Simulation summary

1. baddeleyite-type HfO2, Rh interstitial defect (Rh_i), net magnetization 1 μB (q = +2), 0 μB (q = +1): HISS (remark: the host also self-traps holes; from an extrapolated curve; such barriers missed their lab check, and real ones can be far lower) classical barrier to hole trapping by the defect in charge state +1, from configuration-coordinate curves 1.08 eV
2. beta-Si3N4 in #176, Os on the Si site (Os_Si), total spin moment of 2 μB in the -4 charge state and 1 μB in the -5 charge state, with a metastable structure in the -4 charge state: HSE06 hybrid DFT (remark: one charge is never the lowest (negative U); an unsure charge correction; such barriers missed their lab check, and real ones can be far lower) classical electron trapping barrier from configuration-coordinate potential energy curves, defect charge -4 before capture 0.28 eV, activation barrier for capture of an electron at charge -4, Marcus model 0.31 eV